Computed values

1. Pt3Ag7 [Pmm2]: HSE12s theoretical band gap 0.0 eV